BLYP run on TiN (remark: without LO-TO splitting) finished: highest optical phonon frequency at Γ = 469 cm-1